Simulation summary

rhombohedral LaYSc2O6 in R32 / SevenNet-0 (machine-learned potential) / lowest optical-branch frequency at the BZ center (negative for an imaginary mode): -153.5 cm⁻¹
MoW2Se6, two-dimensional (2D) nanosheet / PET-OMAD-S (machine-learned potential) / lowest optical-branch frequency at the BZ center (negative for an imaginary mode): 117.6 cm⁻¹
hexagonal TiHfSi in P6_3/mmc / PBEsol / lowest optical-branch frequency at the BZ center (negative for an imaginary mode): 110.5 cm⁻¹
WC-type tantalum mononitride, +3.6% axial strain in the [0001] direction / PBE / lowest optical-branch frequency at the BZ center (negative for an imaginary mode): 465.5 cm⁻¹
Sn2GeSiO8 in Cmm2 / PBE / lowest optical-branch frequency at the BZ center (negative for an imaginary mode): 137.6 cm⁻¹
MgZnO2 in P-6m2, -0.8% uniaxial strain along [0001] / revPBE+D3(BJ) / lowest optical-branch frequency at the BZ center (negative for an imaginary mode): 191.9 cm⁻¹
rhombohedral VCrCSi in R3m / PET-OMat-S (machine-learned potential) / lowest optical-branch frequency at the BZ center (negative for an imaginary mode): 122.5 cm⁻¹
monoclinic Sc2ZrSiO7 in Cm / SevenNet-l3i5 (machine-learned potential) / lowest optical-branch frequency at the BZ center (negative for an imaginary mode): 83.57 cm⁻¹